Relaxed structures from a DFT study of randomly placed S atoms on Ir sites in Ir (Fm-3m); 2.9 per 100 lattice sites

They can include metastable forms, forms that only their symmetry keeps from distorting, and reference structures, such as a clean host or a free molecule. Many lattices were held, and may come from another functional. Learned potentials proposed many of the starting structures, and made any amorphous part.

A periodic cell (202 Ir and 6 S atoms), relaxed in PBEsol with the lattice free:
208
Lattice="3.8404 -9.5916 9.5965 3.8487 -7.6736 -11.5193 13.4504 5.7533 -0.0054" pbc="T T T"
Ir 5.764 -7.674 -9.573
Ir 7.698 -5.752 -9.561
Ir 11.508 -5.752 -9.617
Ir 9.609 -3.836 -9.598
Ir 13.442 -3.827 -9.614
Ir 17.309 -3.832 -9.592
Ir 15.386 -1.926 -9.602
Ir 5.753 -9.578 -7.676
Ir 9.61 -9.576 -7.664
Ir 3.829 -7.665 -7.662
Ir 7.687 -7.653 -7.664
Ir 11.529 -7.678 -7.663
Ir 5.777 -5.755 -7.691
Ir 9.612 -5.755 -7.679
Ir 17.318 -5.763 -7.67
Ir 15.406 -3.851 -7.698
Ir 7.689 -3.822 -7.674
Ir 11.519 -3.828 -7.676
Ir 13.455 -1.921 -7.687
Ir 15.369 0.014 -7.67
Ir 13.425 -5.757 -7.636
Ir 5.773 -11.508 -5.757
Ir 9.607 -11.506 -5.767
Ir 7.678 -9.582 -5.783
Ir 11.537 -9.593 -5.756
Ir 5.764 -7.669 -5.755
Ir 9.604 -7.673 -5.759
Ir 13.442 -7.671 -5.759
Ir 17.299 -7.676 -5.761
Ir 15.388 -5.759 -5.768
Ir 3.867 -5.723 -5.776
Ir 7.684 -5.746 -5.751
Ir 13.439 -3.852 -5.765
Ir 5.759 -3.827 -5.76
Ir 9.614 -3.835 -5.76
Ir 17.297 -3.845 -5.76
Ir 7.704 -1.931 -5.793
Ir 11.533 -1.917 -5.762
Ir 15.368 -1.918 -5.776
Ir 13.434 0.032 -5.786
Ir 11.511 -5.752 -5.737
Ir 7.682 -11.508 -3.852
Ir 15.381 -3.855 -3.853
Ir 7.695 -3.845 -3.852
Ir 5.774 -1.908 -3.867
S 15.354 -0.56 -3.867
Ir 7.679 -0.021 -3.89
Ir 11.556 0.008 -3.854
Ir 13.447 1.928 -3.852
Ir 9.609 -13.425 -3.841
Ir 11.518 -11.502 -3.844
Ir 15.356 -11.514 -3.846
Ir 5.778 -9.601 -3.841
Ir 9.608 -9.598 -3.845
Ir 13.445 -9.591 -3.845
Ir 17.292 -9.594 -3.837
Ir 3.87 -7.665 -3.833
Ir 7.684 -7.672 -3.843
Ir 11.527 -7.673 -3.836
Ir 15.374 -7.678 -3.845
Ir 19.22 -7.681 -3.841
Ir 9.598 -5.76 -3.833
Ir 13.455 -5.755 -3.844
Ir 17.295 -5.76 -3.845
Ir 5.747 -5.723 -3.832
Ir 3.792 -3.843 -3.843
Ir 11.512 -3.848 -3.834
Ir 9.621 -1.915 -3.848
Ir 13.43 -1.931 -3.85
Ir 9.616 -15.326 -1.922
Ir 7.682 -13.412 -1.918
Ir 11.547 -13.441 -1.922
Ir 15.337 -13.399 -1.909
Ir 5.766 -11.507 -1.922
Ir 9.609 -11.51 -1.921
Ir 13.443 -11.508 -1.924
Ir 17.284 -11.515 -1.923
Ir 21.112 -11.493 -1.93
Ir 7.687 -9.591 -1.924
Ir 11.525 -9.59 -1.92
Ir 15.37 -9.588 -1.926
Ir 19.214 -9.587 -1.923
Ir 5.763 -7.67 -1.923
Ir 9.607 -7.678 -1.922
Ir 13.45 -7.674 -1.924
Ir 17.292 -7.67 -1.924
Ir 7.695 -5.769 -1.922
Ir 11.529 -5.762 -1.923
Ir 15.37 -5.753 -1.926
Ir 3.85 -5.713 -1.906
Ir 13.453 -3.855 -1.923
Ir 1.918 -3.82 -1.926
Ir 5.764 -3.843 -1.919
Ir 9.604 -3.833 -1.922
Ir 17.304 -3.847 -1.923
Ir 7.719 -1.898 -1.939
Ir 11.549 -1.936 -1.937
Ir 15.369 -1.919 -1.909
S 4.485 -1.849 -1.917
Ir 9.616 -0.009 -1.923
Ir 13.429 0.023 -1.908
Ir 5.831 0.072 -1.924
Ir 11.551 1.924 -1.909
Ir 13.444 3.825 -1.943
Ir 7.672 -15.327 0.004
Ir 9.606 -13.421 -0.006
Ir 7.691 -11.503 -0.002
Ir 11.53 -11.508 -0.004
Ir 15.362 -11.485 0.004
Ir 5.763 -9.593 0.003
Ir 9.607 -9.591 -0.004
Ir 13.45 -9.586 0
Ir 17.3 -9.592 -0.01
Ir 3.837 -7.668 -0.004
Ir 7.683 -7.678 -0.006
Ir 11.531 -7.676 -0.004
Ir 15.37 -7.669 -0.011
Ir 19.218 -7.675 -0.002
Ir 5.772 -5.761 0
Ir 9.609 -5.752 -0.005
Ir 13.452 -5.755 -0.006
Ir 17.295 -5.755 -0.01
Ir 7.719 -3.855 0.001
Ir 3.781 -3.832 0.022
Ir 11.527 -3.838 -0.004
Ir 15.372 -3.849 0.001
Ir 1.823 -1.945 -0.012
Ir 5.835 -1.899 -0.002
Ir 9.606 -1.918 -0.003
Ir 13.456 -1.927 -0.009
S 3.194 -0.043 -0.011
Ir 7.662 -0.013 0.033
Ir 11.543 -0.041 -0.017
Ir 15.363 0.015 -0.021
Ir 5.767 1.92 -0.004
Ir 9.605 1.917 -0.003
Ir 13.409 1.897 0.008
Ir 11.558 3.872 -0.026
S 4.275 -2.169 1.727
Ir 7.685 -13.421 1.92
Ir 5.76 -11.494 1.911
Ir 9.599 -11.509 1.917
Ir 13.455 -11.503 1.914
Ir 7.685 -9.59 1.915
Ir 11.524 -9.586 1.915
Ir 15.365 -9.594 1.896
Ir 5.764 -7.668 1.921
Ir 9.615 -7.678 1.914
Ir 13.448 -7.669 1.911
Ir 17.296 -7.67 1.902
Ir 3.825 -5.751 1.932
Ir 7.695 -5.779 1.913
Ir 11.53 -5.756 1.911
Ir 15.378 -5.756 1.918
Ir 5.799 -3.868 1.938
Ir 1.851 -3.846 1.918
Ir 9.611 -3.833 1.914
Ir 13.45 -3.839 1.914
Ir 17.287 -3.823 1.909
Ir 11.551 -1.908 1.919
Ir 15.374 -1.925 1.913
Ir 5.791 0.022 1.938
Ir 9.624 -0.005 1.902
Ir 13.449 -0.011 1.911
Ir 7.7 -1.927 1.954
S 11.025 1.959 2.087
Ir 5.762 -13.408 3.835
Ir 5.762 -9.587 3.838
Ir 9.604 -9.59 3.831
Ir 13.454 -9.585 3.83
Ir 3.839 -7.663 3.833
Ir 7.683 -7.662 3.822
Ir 11.515 -7.667 3.84
Ir 15.386 -7.67 3.81
Ir 5.763 -5.753 3.834
Ir 9.612 -5.751 3.832
Ir 13.448 -5.754 3.828
Ir 17.288 -5.754 3.822
Ir 3.807 -3.835 3.845
Ir 7.696 -3.848 3.845
Ir 11.53 -3.827 3.824
Ir 15.363 -3.833 3.827
Ir 9.612 -1.917 3.844
Ir 13.448 -1.917 3.842
Ir 15.359 -0.005 3.835
Ir 7.667 -11.505 3.851
Ir 11.551 -0.015 3.856
Ir 7.666 -9.565 5.743
Ir 9.594 -7.666 5.747
Ir 13.463 -7.674 5.716
Ir 11.5 -5.739 5.74
Ir 15.383 -5.733 5.748
Ir 17.282 -3.831 5.732
Ir 5.747 -11.526 5.751
Ir 5.761 -7.675 5.755
Ir 3.843 -5.753 5.753
Ir 7.68 -5.749 5.754
Ir 9.605 -3.838 5.753
Ir 13.456 -3.844 5.759
Ir 11.523 -1.931 5.767
Ir 15.364 -1.919 5.757
Ir 5.731 -9.583 7.644
S 12.089 -7.633 7.6
Ir 7.727 -7.663 7.66
Ir 3.833 -7.641 7.664
Ir 9.588 -5.749 7.677
Ir 13.45 -5.73 7.68
Ir 15.382 -3.805 7.666

A periodic cell (202 Ir and 6 S atoms), relaxed in PBEsol with the lattice free:
208
Lattice="3.8403 -7.6769 -11.5148 -11.5315 3.8352 -7.6781 7.6855 11.5103 -3.8333" pbc="T T T"
Ir -1.947 3.849 -21.111
Ir -0.007 5.746 -21.107
Ir -5.779 -1.921 -19.192
Ir -3.85 -0.004 -19.188
Ir -1.948 1.924 -19.177
Ir -3.854 3.833 -19.189
Ir -0.015 3.827 -19.19
Ir -1.935 5.748 -19.19
Ir 1.906 5.762 -19.167
Ir -0.012 7.667 -19.19
Ir -5.774 -3.846 -17.275
Ir -7.694 -1.932 -17.276
Ir -3.854 -1.921 -17.265
Ir -5.769 -0.008 -17.27
Ir -1.944 -0.005 -17.257
Ir -3.841 1.909 -17.276
Ir -0.017 1.908 -17.274
Ir 3.843 1.913 -17.268
Ir -1.929 3.841 -17.265
Ir 1.914 3.829 -17.269
Ir 5.765 3.832 -17.268
Ir -3.856 5.738 -17.27
Ir -0.008 5.749 -17.28
Ir 3.847 5.755 -17.272
Ir -1.94 7.665 -17.278
Ir 1.904 7.672 -17.259
Ir -0.022 9.576 -17.277
Ir -3.847 -3.845 -15.356
Ir -5.77 -1.927 -15.355
Ir 1.924 -1.921 -15.357
Ir -7.702 -0.007 -15.368
Ir 0.006 -0.001 -15.363
Ir 3.847 -0.006 -15.353
Ir -5.771 1.906 -15.354
Ir 1.922 1.915 -15.355
Ir 5.763 1.916 -15.351
Ir -3.863 3.837 -15.364
Ir -0.002 3.826 -15.356
Ir 3.845 3.833 -15.352
Ir -1.919 5.746 -15.36
Ir 1.894 5.721 -15.38
Ir 5.776 5.742 -15.357
Ir -3.851 7.665 -15.353
Ir -0.026 7.662 -15.359
Ir 3.851 7.693 -15.384
Ir 1.897 9.584 -15.412
Ir -0.004 -3.826 -15.347
Ir -1.924 -1.905 -15.337
Ir -3.847 -0.008 -15.329
Ir -1.928 1.921 -15.344
Ir 7.696 3.825 -15.347
Ir -1.946 9.581 -15.335
Ir -1.91 -3.843 -13.452
Ir -5.791 -0.003 -13.48
Ir -3.829 1.925 -13.453
Ir -1.932 3.824 -13.454
Ir -0.027 9.587 -13.451
Ir -1.967 11.525 -13.458
Ir -0.014 -5.756 -13.426
Ir 1.922 -3.843 -13.439
Ir -3.829 -1.93 -13.448
Ir 0.002 -1.922 -13.438
Ir 3.842 -1.913 -13.427
Ir -1.923 -0.006 -13.431
Ir 1.92 -0.001 -13.438
Ir 5.766 -0.002 -13.432
Ir -7.695 1.911 -13.437
Ir -0.001 1.916 -13.434
Ir 3.84 1.917 -13.437
Ir 7.679 1.914 -13.428
Ir -5.778 3.828 -13.437
Ir 1.911 3.848 -13.439
Ir 5.778 3.82 -13.435
Ir 9.604 3.831 -13.431
Ir -3.857 5.747 -13.439
Ir -0.006 5.747 -13.439
Ir 3.845 5.738 -13.445
Ir 7.682 5.751 -13.431
Ir -1.923 7.638 -13.444
Ir -5.788 7.658 -13.444
S 2.465 7.688 -13.446
Ir 5.779 7.67 -13.436
Ir -3.864 9.58 -13.438
Ir 1.916 -5.753 -11.52
Ir 0.008 -3.842 -11.512
Ir 3.85 -3.847 -11.517
Ir -1.895 -1.919 -11.535
Ir 1.925 -1.927 -11.52
Ir 5.76 -1.922 -11.51
Ir -7.692 -0.026 -11.53
Ir -0.016 -0.005 -11.526
Ir 3.842 -0.013 -11.524
Ir -9.614 1.922 -11.531
Ir -5.799 1.916 -11.532
Ir -1.882 1.93 -11.54
Ir 1.925 1.913 -11.519
Ir 5.754 1.913 -11.509
Ir -3.842 3.822 -11.522
Ir 0.01 3.843 -11.51
Ir 3.852 3.832 -11.526
Ir 7.688 3.831 -11.505
Ir -7.705 3.851 -11.516
Ir -5.789 5.742 -11.534
Ir -1.91 5.726 -11.548
Ir 1.914 5.704 -11.494
Ir 5.778 5.74 -11.511
Ir 9.6 5.75 -11.516
Ir 0.004 7.62 -11.499
Ir -3.876 7.669 -11.549
Ir 3.843 7.663 -11.49
Ir 7.68 7.675 -11.515
S -1.296 9.543 -11.508
Ir -5.759 9.599 -11.518
Ir 1.904 9.631 -11.491
Ir -3.865 11.513 -11.515
Ir -0.015 11.524 -11.491
Ir -1.92 13.393 -11.512
S -4.204 0.205 -11.199
Ir 1.932 -3.845 -9.595
Ir -3.81 -1.912 -9.6
Ir 0.002 -1.935 -9.613
Ir 3.842 -1.921 -9.599
Ir -5.816 -0.052 -9.576
Ir -1.871 -0.011 -9.589
Ir 1.923 -0.004 -9.598
Ir 5.755 -0.007 -9.597
Ir -7.722 1.903 -9.608
Ir -3.808 1.899 -9.641
Ir 0.018 1.919 -9.582
Ir 3.843 1.919 -9.61
Ir -9.61 3.826 -9.595
Ir -5.801 3.828 -9.613
Ir 1.939 3.818 -9.585
Ir 5.762 3.828 -9.597
Ir -1.909 3.852 -9.596
Ir -3.844 5.736 -9.604
Ir -7.694 5.751 -9.594
Ir 0.01 5.759 -9.6
Ir 3.856 5.758 -9.594
Ir 7.68 5.751 -9.593
Ir -5.795 7.667 -9.599
S -2.537 7.693 -9.61
Ir 1.903 7.657 -9.61
Ir 5.782 7.676 -9.584
Ir 9.603 7.666 -9.594
Ir -7.687 9.59 -9.593
Ir -3.881 9.624 -9.59
Ir 0.024 9.59 -9.552
Ir 3.832 9.569 -9.594
Ir -1.956 11.52 -9.559
Ir 1.922 11.495 -9.56
Ir -0.035 13.414 -9.57
Ir -1.894 -1.926 -7.667
Ir 1.926 -1.924 -7.682
Ir -3.825 -0.044 -7.71
Ir 0.04 -0.016 -7.689
Ir 3.841 -0.006 -7.68
Ir -1.932 1.914 -7.707
Ir 1.942 1.919 -7.684
Ir 5.756 1.91 -7.678
Ir -7.719 3.83 -7.687
Ir 0.028 3.849 -7.692
Ir 3.844 3.837 -7.678
Ir -3.837 3.875 -7.706
Ir -5.799 5.741 -7.692
Ir 1.923 5.749 -7.676
Ir 5.761 5.749 -7.681
Ir -1.869 5.757 -7.656
Ir -3.852 7.672 -7.659
Ir 0.021 7.675 -7.668
Ir 3.843 7.667 -7.678
Ir 7.679 7.669 -7.674
Ir -1.907 9.619 -7.654
Ir 5.764 9.591 -7.674
Ir -0.005 11.503 -7.666
Ir 3.843 11.5 -7.662
Ir 1.917 13.41 -7.683
Ir 1.94 9.576 -7.648
S -5.474 2.258 -7.422
Ir 0.021 -1.904 -5.751
Ir -1.921 -0.025 -5.758
Ir 1.924 -0.009 -5.763
Ir -3.855 1.879 -5.753
S -0.549 1.916 -5.773
Ir 3.809 1.914 -5.763
Ir 1.935 3.837 -5.758
Ir -1.919 3.862 -5.751
Ir 0.025 5.741 -5.755
Ir -3.857 5.784 -5.755
Ir 3.854 5.755 -5.755
Ir -1.912 7.669 -5.765
Ir 1.933 7.673 -5.752
Ir 5.761 7.664 -5.756
Ir 3.854 9.592 -5.75
Ir 5.767 11.515 -5.758
Ir -5.789 3.851 -5.741
Ir 7.684 9.575 -5.742
Ir 0.022 -0.014 -3.818
Ir -1.904 1.927 -3.813
Ir 1.924 1.919 -3.838
Ir 3.837 3.837 -3.838
Ir 0.034 3.855 -3.816
Ir 1.928 5.755 -3.835
Ir 3.838 7.672 -3.839
Ir 5.761 9.6 -3.838
Ir 7.683 11.508 -3.834
Ir 0.016 1.917 -1.932
Ir 1.924 3.836 -1.915

A periodic cell (202 Ir and 6 S atoms), relaxed in PBEsol with the lattice free:
208
Lattice="0.0028 11.5116 -7.6796 -0.0003 -7.6739 -11.5183 -15.3644 -0.0027 0.0014" pbc="T T T"
S -1.912 3.835 -17.834
Ir -11.512 1.91 -17.264
Ir -7.65 1.952 -17.279
Ir -13.446 3.829 -17.261
Ir -9.594 3.818 -17.299
Ir -5.727 3.824 -17.27
Ir -3.841 1.893 -17.248
Ir -0.001 1.926 -17.242
Ir -15.358 -0.001 -15.356
Ir -7.673 -0.011 -15.352
Ir -3.834 -0.005 -15.356
Ir -13.44 1.922 -15.352
Ir -9.588 1.919 -15.359
Ir -5.75 1.917 -15.354
Ir -13.448 5.746 -15.359
Ir -13.441 -1.939 -15.333
Ir -11.496 0 -15.333
Ir -1.913 1.911 -15.336
Ir -15.357 3.846 -15.341
Ir -11.521 3.834 -15.344
Ir -7.649 3.825 -15.346
Ir -3.831 3.832 -15.341
Ir -9.625 5.735 -15.289
Ir -5.684 5.745 -15.335
Ir -1.906 5.753 -15.346
Ir -1.911 -3.829 -13.457
Ir -11.509 -1.927 -13.458
Ir -1.906 3.833 -13.456
Ir -13.438 -3.839 -13.441
Ir -9.592 -3.847 -13.446
Ir -5.748 -3.848 -13.444
Ir -7.663 -1.91 -13.438
Ir -3.834 -1.923 -13.432
Ir -0.007 -1.921 -13.431
Ir -13.435 -0.007 -13.441
Ir -9.596 -0.004 -13.44
Ir -5.741 -0.003 -13.44
Ir -1.911 -0.004 -13.432
Ir -15.36 1.911 -13.441
Ir -11.52 1.911 -13.427
Ir -7.669 1.902 -13.433
Ir -3.824 1.915 -13.444
Ir -13.441 3.824 -13.424
Ir -9.579 3.824 -13.442
Ir -5.748 3.821 -13.417
Ir -15.355 5.753 -13.433
Ir -11.547 5.777 -13.433
Ir -7.649 5.751 -13.446
Ir -3.815 5.755 -13.425
Ir -9.585 7.643 -13.389
Ir -5.724 7.646 -13.403
Ir -9.608 -5.782 -11.557
Ir -7.653 -3.827 -11.553
Ir -13.438 -5.765 -11.519
Ir -5.741 -5.773 -11.532
Ir -1.909 -5.732 -11.521
Ir -15.359 -3.849 -11.515
Ir -11.525 -3.841 -11.528
Ir -3.822 -3.846 -11.516
Ir -13.456 -1.924 -11.538
Ir -9.605 -1.929 -11.532
Ir -5.722 -1.923 -11.525
Ir -1.896 -1.915 -11.535
Ir -11.517 0.004 -11.517
Ir -7.672 0 -11.522
Ir -3.828 0.007 -11.516
Ir 0.002 -0.004 -11.515
Ir -13.462 1.896 -11.515
Ir -9.58 1.922 -11.527
Ir -5.74 1.911 -11.522
Ir -1.912 1.918 -11.516
Ir -15.358 3.832 -11.518
Ir -11.548 3.799 -11.546
Ir -7.638 3.816 -11.533
Ir -3.825 3.834 -11.518
Ir -1.922 5.749 -11.53
Ir -13.439 5.762 -11.512
Ir -5.781 5.751 -11.501
Ir -15.35 7.668 -11.514
Ir -11.527 7.697 -11.522
Ir -7.656 7.692 -11.511
Ir -3.827 7.672 -11.514
S -9.897 5.425 -11.255
Ir -9.595 -3.866 -9.657
Ir -7.625 -1.946 -9.672
Ir -11.511 -5.767 -9.601
Ir -15.336 -5.741 -9.566
Ir -3.869 -5.748 -9.571
Ir -1.914 -3.855 -9.583
Ir -13.435 -3.834 -9.605
Ir -5.721 -3.849 -9.633
Ir -15.361 -1.925 -9.594
Ir -11.556 -1.942 -9.621
Ir -3.815 -1.918 -9.601
Ir -13.458 0.002 -9.604
Ir -9.567 -0.012 -9.597
Ir -5.719 0.016 -9.617
Ir -1.922 -0.011 -9.595
Ir -15.358 1.911 -9.596
Ir -11.523 1.901 -9.601
Ir -7.671 1.911 -9.583
Ir -3.826 1.918 -9.599
Ir -13.447 3.833 -9.59
Ir -9.562 3.817 -9.587
Ir -5.749 3.839 -9.599
Ir -1.912 3.838 -9.602
Ir -11.513 5.767 -9.578
Ir -7.648 5.767 -9.591
Ir -3.832 5.751 -9.593
Ir -0.003 5.753 -9.615
Ir -13.439 7.669 -9.592
Ir -9.579 7.699 -9.583
Ir -5.745 7.672 -9.594
Ir -1.909 7.655 -9.608
Ir -15.352 9.584 -9.615
Ir -11.511 9.6 -9.611
Ir -7.669 9.587 -9.604
Ir -3.839 9.589 -9.611
S -7.996 -5.504 -9.262
S -9.982 -1.688 -7.924
Ir -11.532 -3.854 -7.657
Ir -15.361 -3.838 -7.675
Ir -3.83 -3.829 -7.676
Ir -13.438 -1.927 -7.664
S -6.419 -1.935 -7.677
Ir -1.936 -1.92 -7.673
Ir -15.359 -0.006 -7.676
Ir -11.539 0.02 -7.653
Ir -3.829 -0.012 -7.675
Ir -7.63 0.052 -7.665
Ir -13.452 1.93 -7.676
Ir -9.602 1.908 -7.654
Ir -5.718 1.909 -7.679
Ir -1.911 1.924 -7.682
Ir -11.5 3.803 -7.675
Ir -7.67 3.826 -7.669
Ir -3.833 3.829 -7.677
Ir -0.009 3.834 -7.681
Ir -13.467 5.724 -7.677
Ir -9.557 5.747 -7.692
Ir -5.746 5.755 -7.669
Ir -1.909 5.758 -7.676
Ir -11.484 7.682 -7.686
Ir -7.67 7.681 -7.678
Ir -3.823 7.674 -7.682
Ir -0.005 7.68 -7.681
Ir -13.437 9.598 -7.686
Ir -9.592 9.603 -7.669
Ir -5.749 9.594 -7.68
Ir -1.909 9.567 -7.688
Ir -7.638 -3.889 -7.64
S -11.851 6.063 -6.019
Ir -13.445 -3.839 -5.756
Ir -1.912 -3.829 -5.751
Ir -15.358 -1.918 -5.759
Ir -3.827 -1.918 -5.762
Ir -13.444 0.007 -5.758
Ir -1.91 0.009 -5.763
Ir -7.66 1.916 -5.753
Ir -3.824 1.921 -5.754
Ir -0.003 1.912 -5.754
Ir -9.589 3.836 -5.752
Ir -5.751 3.836 -5.756
Ir -1.911 3.838 -5.759
Ir -7.689 5.753 -5.757
Ir -3.839 5.757 -5.766
Ir -5.763 7.667 -5.759
Ir -11.52 -1.936 -5.741
Ir -7.657 -1.916 -5.692
Ir -9.58 0.01 -5.722
Ir -5.731 0.03 -5.727
Ir -11.516 1.937 -5.748
Ir -13.441 3.813 -5.745
Ir -15.357 5.749 -5.747
Ir -13.45 7.701 -5.732
Ir -9.562 7.693 -5.738
Ir -1.918 7.692 -5.742
Ir -9.605 -1.95 -3.852
Ir -13.452 -1.914 -3.832
Ir -5.716 -1.91 -3.843
Ir -1.906 -1.925 -3.84
Ir -15.351 -0.007 -3.835
Ir -11.511 -0.003 -3.848
Ir -7.679 -0.005 -3.831
Ir -3.828 -0.005 -3.838
Ir -13.433 1.919 -3.833
Ir -9.592 1.929 -3.83
Ir -5.75 1.928 -3.826
Ir -1.918 1.915 -3.831
Ir -15.356 3.834 -3.839
Ir -11.507 3.828 -3.832
Ir -7.674 3.842 -3.836
Ir -3.829 3.846 -3.843
Ir -9.592 5.743 -3.836
Ir -5.752 5.754 -3.839
Ir -1.91 5.758 -3.847
Ir -13.426 -0.006 -1.929
Ir -9.59 0 -1.914
Ir -5.763 0.007 -1.92
Ir -1.909 0.001 -1.935
Ir -15.349 1.921 -1.929
Ir -11.528 1.908 -1.921
Ir -7.668 1.913 -1.899
Ir -3.822 1.925 -1.937
Ir -15.334 -0.004 -0.002
Ir -11.525 -0.002 -0.004
Ir -7.66 -0.002 -0.006
Ir -3.847 -0.004 -0.005
